Computed values

Calculations on PtSn2HfS8 (P3m1, trigonal) (+3.6% (0001) biaxial strain, out-of-plane dimension fixed) with B1WC yield a calculated minimum direct energy gap of 2.225 eV and a median optical transition energy E_med of 5.429 eV. With rev-vdW-DF2, we obtain for La2WO6 (Pmn21) a calculated minimum direct energy gap of 2.838 eV. With r²SCAN0, we obtain for Sn2Ge2SeTe3 (Pm, monoclinic) (under uniaxial strain of +0.8% in the [010] direction) a calculated minimum direct energy gap of 1.587 eV. With B3LYP, we obtain for BAl4AsSb4 (Imm2, orthorhombic) a calculated minimum direct energy gap of 0.980 eV. With DFT-HSE06, we obtain for NaLiZnO2 (P3m1) (-2.4% uniaxial strain along [0001]) a calculated minimum direct energy gap of 3.425 eV, a directionally averaged hole effective mass (harmonic mean) of 1.138 m₀, an energy relative to the unstrained structure of 2.399 meV atom⁻¹ and a σ (uniaxial, tension positive) of -2.701 GPa. With DFT-HSE06, we obtain for ZnPb2MgS4 (I-4, tetragonal) (under 1 GPa pressure) a calculated minimum direct energy gap of 2.363 eV. With DFT (LDA), we obtain for Ag2Li2TiS4 (I-42m) (-1% uniaxial strain along [001]) a calculated minimum direct energy gap of 2.078 eV. With HSE06+D3(BJ), we obtain for WTi2S2Se4 (P3m1, trigonal) a calculated minimum direct energy gap of 1.260 eV. With RS-DDH, we obtain for C22H12S4 (P-1, triclinic) (under 1 GPa pressure) a calculated minimum direct energy gap of 2.888 eV. Calculations on Ba3ZrTi2O9 (Pmm2) (+3% biaxial strain in the (010) plane, other dimensions held) with DFT-HSE06 yield a calculated minimum direct energy gap of 4.031 eV. Calculations on Zn7S5SeTe (R3m, rhombohedral) (under uniaxial strain of +1% in the [0001] direction) with DFT-PBEsol (remark: doubtful: the gap is so narrow that the bands may be crossed or inverted) yield a calculated minimum direct energy gap of 0.086 eV. With GLLB-SC, we obtain for Zr2Sn3SSe9 (P3m1, trigonal) (under uniaxial strain of +3% in the [11-20] direction) a calculated minimum direct energy gap of 1.466 eV. With DFT-HSE06, we obtain for Y2ScBN4 (Pmmm) a calculated minimum direct energy gap of 0.671 eV. Calculations on cinnabar (HgS) (P3221) (+0.75% biaxial strain in the (11-20) plane) with rMS-RPBEl yield a calculated minimum direct energy gap of 2.022 eV. When unstrained HgS (red HgS, P3121) is measured, the band gap is 2.1 eV. Calculations on HfCu2Te3 (C2/m, monoclinic) (under uniaxial strain of -2.4% in the [100] direction) with DFT-HSE06 yield a calculated minimum direct energy gap of 0.943 eV, an energy relative to the unstrained structure of 3.925 meV atom⁻¹ and a σ (uniaxial, tension positive) of -1.937 GPa. With MN15, we obtain for AsSCl (P-1) (on the lattice of AsSBr) a calculated minimum direct energy gap of 4.281 eV. Calculations on Nb2SnO6 (C2/c, monoclinic) (+4.5% (001) biaxial strain, out-of-plane dimension fixed) with DFT-PBEsol yield a calculated minimum direct energy gap of 2.110 eV. With DFT-HSE06, we obtain for SnIn4Se8 (R3m, rhombohedral) (under uniaxial strain of -1.5% in the [1-100] direction) a calculated minimum direct energy gap of 0.501 eV. With DFT-r2SCAN, we obtain for Fe2TeSeS2 (Pm) (+3% biaxial strain in the (100) plane) a calculated minimum direct energy gap of 0.490 eV. With DFT-HSE06, we obtain for AgBGe4N4 (P-43m, cubic) a calculated minimum direct energy gap of 2.783 eV and a directionally averaged hole effective mass (harmonic mean) of 1.128 m₀. Calculations on C3H5AuClN (P21/m) with GW (G0W0@HSE06) yield a calculated minimum direct energy gap of 6.236 eV. Calculations on Os2Sb2TeS (P-1) (-2.4% uniaxial strain along [010]) with HSEsol yield a calculated minimum direct energy gap of 1.393 eV. Calculations on Ge2H6O2S (Cmcm) (-0.75% uniaxial strain along [010]) with DD-r²SCANH yield a calculated minimum direct energy gap of 5.998 eV. With GW (G0W0@PBEsol), we obtain for InF3 (R-3c) a calculated minimum direct energy gap of 7.583 eV. Experimentally, it has a band gap of 8.2 eV. Calculations on InGaAlS3 (Cm) with optB88-vdW yield a calculated minimum direct energy gap of 1.637 eV. Calculations on Mg2HfGeO6 (R3) (+3.6% uniaxial strain along [0001]) with MN12-SX yield a calculated minimum direct energy gap of 5.718 eV. Calculations on BiAlCa2O6 (I4/m, tetragonal) with B3PW91 yield a calculated minimum direct energy gap of 3.330 eV. Calculations on Al2TeO6 (P-31m, trigonal) (+3% (11-20) biaxial strain, out-of-plane dimension fixed) with DFT-HSE06 yield a calculated minimum direct energy gap of 3.030 eV, a directionally averaged hole effective mass (harmonic mean) of 0.940 m₀, an energy relative to the unstrained structure of 28.61 meV atom⁻¹ and an average of the two in-plane principal stresses (tension taken as positive) of 15.92 GPa. Calculations on AlGaSe3 (Cmc2_1, orthorhombic) (ε = +2% along [001], all other strain components zero) with DD-RSH-CAM yield a calculated minimum direct energy gap of 1.937 eV. With HSE06+D3(BJ), we obtain for InAs7O12 (P1) a calculated minimum direct energy gap of 3.469 eV. Calculations on In6N5As (P31m, trigonal) (under uniaxial strain of -1.6% in the [11-20] direction) with DFT-HSE06 yield a calculated minimum direct energy gap of 0.303 eV. Calculations on PtSeO4 (Cmcm) with DFT (LDA) yield a calculated minimum direct energy gap of 0.367 eV.